Computed values

| Formula | Space group | System | Functional | Result |
|---|---|---|---|---|
| RuPtCu₂Al₈ | C222 | -1.5% biaxial strain in the (001) plane | GGA-PBE | density of states within about 0.4 eV of the Fermi level 0.415 states/eV per atom |
| Mo2SSe3 | - | sheet | GFN1-xTB (tight binding) | calculated smallest direct gap 1.341 eV |